reaction Rh(hfac)(CO)2* → Rh(CO)2* + hfac* on Rh(111) precovered with 23.5 B per nm², 1.57 nm² cell, hfac: hexafluoroacetylacetonate by harmonic transition-state theory on rev-vdW-DF2 (remark: this method missed its lab check on clean surfaces' barriers; the surface itself rearranges; the layer has a lower arrangement that the search missed; the saddle has no imaginary mode on a rigid slab; the search may have missed a lower arrangement of the layer; DFT didn't follow the whole path; an earlier saddle may be higher; may be too fast, as any rise to the separated fragments isn't counted) => 200 °C forward rate constant, log10(k/s⁻¹) 8.6, 300 °C forward rate constant, log10(k/s⁻¹) 9.2, 400 °C forward rate constant, log10(k/s⁻¹) 9.6
As vacancy in the interfacial region of pseudomorphic In0.5Ga0.5P on GaAs(001), depth 4.9 Å in GaAs from interface 1, 4 Ga nearest neighbours by HISS (remark: one site in one model; a metastable level in HSE06; the defect moves or rebonds away from this site; not converged with the cell's size; the same calculation in HSE06 missed its lab check) => defect transition level (-1/-2) above EV of GaAs 1.25 eV, defect transition level (-2/-3) above EV of GaAs 0.81 eV
H–Si(111) (one H on each surface Si), ordered monolayer of the alkene C8H7F9 (Si-H* + R-CH=CH2 → Si-CH2CH2R*, R = 1H,1H,2H,2H-perfluorohexyl), packing density 2.23 molecules/nm², 2 per supercell by optB88-vdW on rev-vdW-DF2 geometries (remark: not checked against measurements) => SAM formation energy per molecule vs the unfunctionalized surface and gas-phase precursor (negative if exothermic) -2.06 eV
amorphous In-Zn oxide (In:Zn = 1:1), In atom (bonded to 5 O; 2.56 Å from the defect) at an O vacancy holding one H (charge -1; as H on metal; the missing O was bonded to 1 In and 3 Zn; nearest metals Zn at 2.2 Å, Zn at 2.2 Å, Zn at 2.2 Å, In at 2.3 Å and Zn at 2.7 Å) by r²SCAN (remark: not checked against measurements; a learned potential made the glass; it may ionize in a larger cell; metals trap two of the electrons, and in HSE06 such forms are almost never as stable as charge +1; without the cell's charged background, about 0.2 eV higher per unit of positive charge; with the core hole its sign may differ) => In 1s binding energy shift in the initial-state approximation, relative to the In mean in the pristine film 0.00 eV, In 1s binding energy shift in the initial-state approximation, relative to the same atom without the defect 0.12 eV
non-crystalline HfO2 with fluorine at an areal density of 6.7 atoms/nm², band of the antisymmetric Hf-O stretch of O bonded to three Hf (mixed with the Hf-F stretch of F bonded to Hf; one mode per cell), 1.2 nm² surface cell by rev-vdW-DF2 (remark: not checked against measurements; one small patch, and a learned potential made the glass) => IR band intensity per simulation cell (electric field along the surface normal) 7.2 km/mol
reaction [Co(C2H4NO2)(H2O)4]²⁺ ⇌ [Co(C2H4NO2)(OH)(H2O)3]⁺ + H⁺ in aqueous solution, ligand, in any protonation state: glycinate by ωB97M-V/C-PCM//B3LYP-D4 with no outer waters and a literature proton hydration energy (remark: the same calculation in ωB97M-V/SMD missed its lab check) => dissociation constant (pKa, 25 °C) -5.8
clean InP(110), etch step (*F)(*P)(*PF)2InF2 → the surface without it + InF3(g) (InF3 leaving; once the site has reacted with 3 F2), 1.47 nm² supercell by r²SCAN+rVV10 (remark: it's only for a move to another site; the saddle may be that of another motion) => ZPE correction to the activation energy -0.01 eV
zinc blende gallium arsenide in F-43m, selenium incorporated on the arsenic sublattice complexed with hydrogen at an interstitial site (Se_As–H_i), charge 0, C3v symmetry, atom: the defect's H, with 1 Ga as neighbours by r²SCAN => largest eigenvalue of the on-site force-constant matrix (all other atoms held fixed) 10.8 eV/Å², on-site force constant along the intermediate principal axis (all other atoms fixed) 2.09 eV/Å², minimum principal value of the onsite force-constant tensor Φii (all other atoms clamped) 2.07 eV/Å², harmonic ZPE(H) − ZPE(D) 58 meV
amorphous Ga-Zn mixed oxide with a molar Ga-to-Zn ratio of 2:1, O atom (bonded to 2 Ga and 2 Zn; 3.94 Å from the defect) at interstitial H (charge +1; as a hydroxyl; nearest metals Ga at 2.3 Å, Zn at 2.5 Å, Zn at 2.5 Å, Ga at 2.9 Å and Ga at 3.1 Å) by r²SCAN (remark: such values missed their lab check; a learned potential made the glass) => ¹⁷O C_Q -3.43 MHz, asymmetry parameter of the nuclear quadrupole interaction 0.29
heterostructure of SiO2 on 4H-SiC with (11-20) substrate orientation, Si atom (bonded to 3 O at 1.60 to 1.85 Å and 1 C at 1.88 Å; 2.5 Å from the defect's centre; 1.0 Å into the amorphous SiO2 from the interface) at an O vacancy (charge +2; 1.7 Å into the amorphous SiO2 from the interface) in a stack by HSE06 ΔSCF (remark: atoms' shifts narrowly missed their lab check; one small model of the interface; a bond of the stack has broken; the frozen core made Si's shifts 12% too large in test molecules; includes this model's interface dipole) => Si 2p binding energy minus its average over interior sites of the 4H-SiC without the defect 3.86 eV
gaseous Mo(NH2O)(acac)2(OH), acac: acetylacetonate by PW6B95-D3(BJ)//ωB97X-D3(BJ) (remark: the singlet is spin-contaminated, so the true gap may be twice this) => singlet–triplet gap (ES − ET) 10.6 kJ mol⁻¹
Sn_1 on W(211) by GGA-PBEsol (remark: the same calculation in r2SCAN+rVV10 missed its lab check on metal adatoms) => adsorption energy referenced to the isolated gas-phase atom (negative if bound) -5.450 eV
carbon in Fd-3m, substitutional yttrium atom (Y_C), charge 0, spin 1/2, about Cs symmetry, nucleus: C with 4 C at 1.51 to 1.56 Å, 2.2 Å from the atom with the most spin, mean of 2 alike by PBEsol on HSE06 geometries => isotropic HFCC for ¹³C 23.1 MHz, b(¹³C) (where A∥ = a + 2b) 2.46 MHz, integrated spin magnetization in the atom's Voronoi volume 0.021 electrons
β-silicon nitride, iridium at an interstitial site (Ir_i), charge +3, atom: Ir with 6 N at 2.27 Å and 6 Si at 2.84 Å, part of the defect by r²SCAN ΔSCF (remark: such values missed their lab check, which had only other elements; the frozen core may make Ir's shifts too large) => initial-state Ir 4f binding-energy shift with respect to the Ir interstitial with charge -3 7.44 eV
SiO2 on strained Si0.5Ge0.5(001), lattice-matched in-plane to Si, Si dangling bond (backed by two Si and one Ge, a model of the Pb1 centre) near the interface, 1.0 Å into the Si0.5Ge0.5 from interface 1, total charge -1, reaction: Si-H + H in a bond of the channel → bare Si + H2 by HISS + transition-state theory with a kT/h prefactor (remark: one path at one site in one model; the bonds that change differ from those named; the products have a lower arrangement; the same calculation in HSE06 missed its lab check) => base-10 logarithm of the reverse rate constant (s⁻¹) including zero-point energy at 125 °C -2.2, base-10 logarithm of the reverse rate constant (s⁻¹) including zero-point energy at 400 °C 4.2
c-boron phosphide, rhodium incorporated on the boron sublattice (Rh_B) by DD-RSH-CAM (remark: less sure for a partly filled d or f shell; not converged with the cell's size) => (0/1+) donor level above the valence band 0.85 eV, (0/1+) donor level below the conduction band 1.10 eV, (1-/0) acceptor level above the valence band 1.80 eV, (1-/0) acceptor level below the conduction band 0.15 eV
A-lanthanum oxide, silicon incorporated on the lanthanum sublattice complexed with yttrium incorporated on the lanthanum sublattice (Si_La–Y_La), charge 0, spin 1/2, about Cs symmetry, nucleus: La with 7 O at 2.37 to 2.83 Å, 5.2 Å from the atom with the most spin by HSE (remark: this charge is never the stable one) => integrated spin magnetization in the atom's Voronoi volume 0.052 electrons, p contribution to the site's PAW-sphere spin magnetisation 0.002 electrons, Nd↑ − Nd↓ in the atom's PAW sphere 0.021 electrons, f-projected spin magnetization within the atom's PAW sphere 0.006 electrons
gaseous TiCp2, name: bis(cyclopentadienyl)titanium by G0W0@ωB97X-D3(BJ)//ωB97X-D3(BJ) (remark: not checked against measurements) => binding energy of occupied level 7, counted from the highest, with levels of like energy grouped 13.4 eV, binding energy of occupied level 8, counted from the highest, with levels of like energy grouped 13.6 eV, binding energy of occupied level 9, counted from the highest, with levels of like energy grouped 17.3 eV, binding energy of occupied level 10, counted from the highest, with levels of like energy grouped 17.8 eV, binding energy of occupied level 11, counted from the highest, with levels of like energy grouped 22.3 eV, binding energy of occupied level 12, counted from the highest, with levels of like energy grouped 26.7 eV
bare NiSi(010), in the setting Pnma, whose b is the shortest axis, S atom (in F2S; bonded to 2 F, and to Ni of the surface) of reacted SF4 (split into F2S (on Ni) and 2 × F (on Si)), coverage 0.89 per nm² by r²SCAN ΔSCF on r²SCAN+rVV10 geometries (remark: not checked against measurements; the thin slab distorts; the surface is metastable, as it has a lower form; other products may be lower) => shift in S 2p3/2 core ionisation energy (binding energy plus adsorbate-free surface work function) relative to sulfur attached to 4 F in SF4 gas -7.82 eV, S 2p3/2 binding-energy shift excluding final-state relaxation, with the pre-adsorption surface work function added (reference: S bonded to 4 F in gas-phase SF4) -3.28 eV, final-state (FS) term of the S 2p3/2 CLS (ref. S bound to 4 F in SF4 gas, adsorbate-free surface WF added) -4.54 eV
alpha-Al2O3 in R-3c, Os on Al's site, charge -2, spin 1/2, about C1 symmetry, nucleus: Os with 6 O at 2.08 to 2.39 Å, part of the defect and with the most spin by PBEsol on HSE06 geometries (remark: transition-metal guests' couplings missed their lab check; this charge is never the stable one; the orbital term is left out, and may be large; the isotropic part lacks core polarization) => axial part b of the ¹⁸⁹Os hyperfine interaction (A∥ = a_iso + 2b) 51.7 MHz
near-interface N dangling bond back-bonded to three Ga atoms in HfO2/GaN(0001), 1.1 Å into the GaN from interface 2, the N face, (000-1), of GaN against HfO2, total charge 0, reaction: N• + H2 → N-H + H by HSE (remark: one path at one site in one model; may include a change elsewhere in the stack; not checked against measurements) => ΔE of reaction, isolated reactants to isolated products -0.07 eV
zinc-blende CdTe in F-43m, Bi on Cd's site, with the pure elements as reservoirs by r²SCAN+rVV10 with HSE06 band edges (remark: not checked against measurements) => formation energy (EF = Eg/2) 1.43 eV, defect charge state q (EF at midgap) 1 e
monoclinic (P21/c) ZrO2 with Y on 12.5% of the cation sites and compensating vacancies on 3.12% of the O sites, clamped to the polar phase's (001) plane at 0% biaxial strain, in its own lowest orientation, one quasi-random Zr28Y4O62 cell by r²SCAN (remark: not checked against measurements) => shortest pseudocubic lattice parameter 5.112 Å, median of the three pseudocubic lattice parameters 5.298 Å, longest edge of the pseudocubic cell 5.347 Å
reaction SiN(CH3)2* → N(CH3)2* + Si* on Ru/Si-terminated CsCl-type RuSi(110) precovered with 14.4 Si per nm², supercell area of 0.97 nm² by optB88-vdW//rev-vdW-DF2 (remark: the same calculation in rev-vdW-DF2 missed its lab check on clean surfaces' barriers; the surface itself rearranges) => activation energy from the adsorbed reactant 1.03 eV, ΔETS relative to the clean surface (gas-phase reference for both) 0.43 eV